With the study of adsorption in HSE06+D4 (starting from r2SCAN's structures), we obtain for a (110)-oriented CsCl-type HfRu surface an adsorption energy of CO by HSE06+D4 of -2.589 eV.
With the study of adsorption in HSE06+D4 (starting from r2SCAN's structures), we obtain for a (021)-oriented Ti₂VPt₅ surface (space group No. 72) an adsorption energy of CO by HSE06+D4 of -1.84 eV.
Calculations on a (010)-oriented CdZn₂Te₃ surface (space group No. 9) with the study of adsorption in HSE06+D4 (starting from r2SCAN's structures) yield an adsorption energy of CO by HSE06+D4 of -0.32 eV.
With the study of adsorption in HSE06+D4 (starting from r2SCAN's structures), we obtain for the (110) surface of chalcopyrite CdSnP2 (space group I-42d) an adsorption energy of CO by HSE06+D4 of -0.70 eV.
With the study of adsorption in HSE06+D4 (starting from r2SCAN's structures), we obtain for a (001)-oriented CaPt₂Al₂ surface (space group No. 129) an adsorption energy of CO by HSE06+D4 of -1.19 eV.
Calculations on a (102)-oriented AgMg₂GaS₄ surface (space group No. 121) with the study of adsorption in HSE06+D4 (starting from r2SCAN's structures) yield an adsorption energy of CO by HSE06+D4 of -0.59 eV.
With the study of adsorption in HSE06+D4 (starting from r2SCAN's structures), we obtain for a (100)-oriented CdZn₃Se₄ surface (space group No. 215) an adsorption energy of CO by HSE06+D4 of -0.25 eV.
With the study of adsorption in HSE06+D4 (starting from r2SCAN+rVV10's structures), we obtain for a (010)-oriented MgAl₂SiN₄ surface (space group No. 31) (slab: large) an adsorption energy of CO by HSE06+D4 of -1.08 eV.
Calculations on a (213̄0)-oriented BaAg₃Te₃ surface (space group No. 176) with the study of adsorption in HSE06+D4 (starting from r2SCAN's structures) yield an adsorption energy of CO by HSE06+D4 of -0.40 eV.
Calculations on a (112̄0)-oriented NaBaAgH₄ surface (space group No. 156) with the study of adsorption in HSE06+D4 (starting from r2SCAN's structures) yield an adsorption energy of CO by HSE06+D4 of -0.24 eV.
Calculations on the (100) surface of HgCo(SeCN)4 (space group I-4) with the study of adsorption in HSE06+D4 (starting from r2SCAN+rVV10's structures) yield an adsorption energy of CO by HSE06+D4 of -0.13 eV.
Calculations on a (010)-oriented BeGeAsP surface (space group No. 9) with the study of adsorption in HSE06+D4 (starting from r2SCAN's structures) yield an adsorption energy of CO by HSE06+D4 of -0.86 eV.
With the study of adsorption in HSE06+D4 (starting from r2SCAN+rVV10's structures), we obtain for a (010)-oriented ScInTe₃ surface (space group No. 36) an adsorption energy of CO by HSE06+D4 of -0.10 eV.
Calculations on the (11-20) surface of CdGaSbTe (space group R3m) with the study of adsorption in HSE06+D4 (starting from r2SCAN's structures) yield an adsorption energy of CO by HSE06+D4 of -0.38 eV.
Calculations on a (100)-oriented LuZr₅Ge₄ surface (space group No. 83) with the study of adsorption in HSE06+D4 (starting from r2SCAN's structures) yield an adsorption energy of CO by HSE06+D4 of -3.10 eV.
Calculations on a (0001)-oriented NaErP₂S₆ surface (space group No. 163) (slab: large) with the study of adsorption in HSE06+D4 (starting from r2SCAN+rVV10's structures) yield an adsorption energy of CO by HSE06+D4 of -0.10 eV.